Task: estimate the vdW-DF2 result for Au6Ag2Zn3 [C2/m] (remark: doubtful: it includes the strain energy of another functional's geometry).
Answer: formation energy 0.0 eV per atom

Task: estimate the HSE result for Ta3Nb2Au [Cmmm].
Answer: formation energy -0.1 eV per atom

Q: What does HSE give for a (111) film of La6CSb2 (about 12 Å thick (on the ordered crystal's own axes), with Gd for the outermost La)?
A: The density of states within about 0.2 eV of the Fermi level is 0.530 states/eV per atom, the spin polarisation near the Fermi level is 18.65 % and the largest spin moment on one atom is 7.064 μB.

Task: estimate the r²SCAN result for the (100) facet of Ba3In2Ge2 [Immm] (6.7 Å film).
Answer: surface energy 0.7 J/m²

Task: estimate the GGA-PBEsol result for the (11-20) facet of Ti2NSb [P63/mmc] (8.0 Å film).
Answer: computed band gap 0.0 eV

Q: What does GGA-PBEsol give for a (010) film of Fe2CoPt3 (about 11 Å thick ({110} on the underlying tetragonal axes), with Ru for the outermost Fe)?
A: The magnetic moment is 1.2 μB per atom.

Q: What does HSE give for Te substituting for Br (site 2 of 2) in Tl2InBiBr6 [R3] (1 in 18)?
A: The computed widest gap near the Fermi level is 0.970 eV and the computed gap between filled and empty levels is 0.000 eV.

Task: estimate the r²SCAN result for the (100) surface of WFeIr2 [I4/mmm] (3.8 Å film).
Answer: work function 5.0 eV

Task: estimate the r²SCAN result for Al substituting for B in BSi2P [I-42d] (1 in 10).
Answer: computed widest gap near the Fermi level 0.523 eV and computed gap between filled and empty levels 0.523 eV

Task: estimate the DFT-LDA result for a neutral S vacancy defect (6-fold site) in a sheet of CaBi2S4 (28-atom cell) (remark: doubtful).
Answer: ionization energy 5.3 eV

Task: estimate the HISS result for Sn replacing Ga (10-fold site) in MoGa5 [C2/c] (1 in 30).
Answer: density of states within about 0.4 eV of the Fermi level 0.226 states/eV per atom

Q: What does Stillinger-Weber (force field) give for ordered Hg0.25Zn0.5Cd0.25S [Pm]?
A: The bulk modulus is 83 GPa.

Q: What does GGA-PBEsol give for a neutral Zr-on-Ti antisite in ZrTiPt2Si2 [P-4m2] (48-atom cell)?
A: The computed widest gap near the Fermi level is 1.055 eV and the computed gap between filled and empty levels is 1.055 eV.

Task: estimate the r²SCAN+D3(BJ) result for Hf replacing Cu in SrCuO2 [Cmcm] (1 in 8) (remark: doubtful: it includes the strain energy of another functional's geometry).
Answer: substitution energy -5.0 eV

Task: estimate the r²SCAN result for the (100) facet of MgYSn2 [I4/mmm] (9.0 Å film).
Answer: work function 3.4 eV

Q: What does HSEsol give for the (10-10) facet of Ta2Fe3Ga [P63/mmc] (4.2 Å film)?
A: The magnetic moment is 1.5 μB per atom.

Q: What does r²SCAN give for the (100) surface of Ni3Si [I4/mmm] (5.2 Å film)?
A: The surface energy is 2.4 J/m².

Q: What does GGA-PBEsol give for the (100) facet of WTi3Mo2C6 [C2/m] (9.2 Å film)?
A: The work function is 4.1 eV.

Q: What does GGA-PBEsol give for the (10-11) facet of Ta2N (ditantalum nitride) [P-31m] (13.4 Å film)?
A: The work function is 3.7 eV.

Q: What does HSEsol give for the (010) surface of Be2CdSe3 [Fdd2] (17.4 Å film)?
A: The computed band gap is 3.2 eV.

Task: estimate the BEEF-vdW result for K2AcBiTe4 [P2/m].
Answer: volume 41 Å³ per atom

Q: What does evGW0@r²SCAN give for Bi replacing Ag in wurtzite-stannite Ag2HgSnSe4 (1 in 8)?
A: The computed widest gap near the Fermi level is 0.757 eV and the computed gap between filled and empty levels is 0.757 eV.

Q: What does r²SCAN+rVV10 give for a sheet of Sn2PtS6 [R-3] (1 layer)?
A: The electron affinity is 4.6 eV.

Q: What does GGA-PBEsol give for Cr substituting for Mn in Mn3Al9Si [P63/mmc] (1 in 6) (remark: doubtful)?
A: The substitution energy is 0.4 eV.